First-principles data

Formula & Symmetry & System & Theory & Remark & Result \\
\hline
NaAuIn$_{2}$ & Cmcm, No. 63 & - & r²SCAN & - & volume 23.1 Å^3/atom \\
Zr$_{2}$Ni$_{6}$Cu & C2/m, No. 12 & (021) slab, NM calculation & r²SCAN & - & surface energy 2.32 J/m2 \\
ErBO3 & C2/c & - & r²SCAN & - & compression modulus 188 GPa \\
Zr$_{3}$Co$_{3}$Al & Cmcm, No. 63 & - & r²SCAN & - & density 7.10 g cm⁻³; energy above the lowest-energy combination of other phases 84 meV atom⁻¹; E$_{coh}$ 5.30 eV atom⁻¹; D(E$_{F}$) 0.67 per eV per atom \\
Rh$_{8}$Zn$_{5}$B$_{4}$ & Cmmm, No. 65 & (150) slab & r²SCAN & - & surface energy 1.83 J/m2 \\
Fe$_{3}$Ir & P4/mmm, No. 123 & (111) slab & r²SCAN & - & work function Φ 4.86 eV \\
Y$_{2}$Cu$_{2}$Ge$_{3}$ & Cmcm, No. 63 & - & r²SCAN & - & ρ(300 K) for 8 nm × 8 nm wire (r2SCAN, SOC-corrected where applicable) 47.9 μΩ cm; electron transport relaxation time τ$_{tr}$ at 300 K (Drude model, r2SCAN, incl. any SOC correction) 15.6 fs; Ziman resistivity ρ$_{e}$-ph at T = 77 K (r²SCAN plus SOC correction, if any) 5.89 μΩ cm; r2SCAN plasma frequency 2.95 eV; relative increase in electron-phonon resistivity with temperature at 300 K in r²SCAN (spin-orbit correction included, if any) 0.360 % per K; resistivity anisotropy ρ$_{max}$/ρ$_{min}$ (r2SCAN, with any spin-orbit correction) 3.09 \\
BeO & P4$_{2}$/mnm, No. 136 & - & r²SCAN & - & max. principal κ$_{L}$ (300 K, BTE, r2SCAN) 296.65 W/mK; lattice thermal conductivity enhancement on isotopic purification at 300 K (r2SCAN) 0.81 % \\
TaAlGe & Fdd2, No. 43 & - & r²SCAN & - & ΔE$_{f}$ -0.30 eV atom⁻¹ \\
Mg$_{8}$In & C2/m, No. 12 & - & r²SCAN & - & compression modulus 41 GPa \\
ZnAlPS & R3m, No. 160 & - & Boltzmann equation in r2SCAN+rVV10 & - & off-diagonal fraction κ$_{OD}$/κ$_{L}$ at 300 K (BTE, r2SCAN) 0.44 %; lattice thermal conductivity anisotropy ratio κ$_{max}$/κ$_{min}$ at 300 K (BTE, r2SCAN) 1.16; lattice contribution to the thermal conductivity along the least conducting axis at 300 K, calculated by solving the BTE with the r²SCAN functional 20.72 W/mK; ⟨Γ/ω⟩ (phonon BTE, r2SCAN, 300 K) 0.83 %; orientation-averaged phonon thermal conductivity at 300 K from r²SCAN Boltzmann transport calculations 22.94 W/mK \\
KCu2Se2 & I4/mmm & - & r2SCAN+rVV10 & - & shear modulus 17 GPa; E 46 GPa \\
CaNiIn$_{4}$ & Cmcm, No. 63 & - & r2SCAN+rVV10 & - & plasma frequency anisotropy ω$_{p}$,mid/ω$_{p}$,max along the principal axes 0.82; flat-surface absorptance averaged over the solar spectrum 32 %; light transmittance τ$_{v}$ of a layer of thickness 10 nm under daylight illumination 20 %; −ε$_{1}$/ε$_{2}$ at 633 nm 0.47; R at 633 nm 66 %; polarised reflectance contrast ΔR at 633 nm 6 points \\
Mg$_{6}$Pt & Cmcm, No. 63 & (101) slab & r²SCAN & - & surface energy 0.93 J/m2 \\
Ba$_{2}$In$_{3}$Bi$_{4}$ & Cmce, No. 64 & - & r2SCAN+rVV10 & - & maximum phonon frequency ω$_{max}$ at the Gamma point (no NAC) 139 1/cm; frequency of the lowest-lying optical mode 19 1/cm; in-phase vibration frequency of Ba and its periodic replicas 69.4 1/cm \\
Mg$_{4}$VO$_{5}$ & C2/m, No. 12 & temperature: 300, mass of: V, mass: 24.3 & Boltzmann equation in r2SCAN+U, with V's mass set to 24.3 & without scattering by spins & lattice thermal conductivity along the b axis at 300 K (BTE, r2SCAN+U) with the atomic mass of one element modified 39.78 W/mK; κ$_{L}$ along c at 300 K (r2SCAN+U BTE, modified mass for one element) 32.47 W/mK \\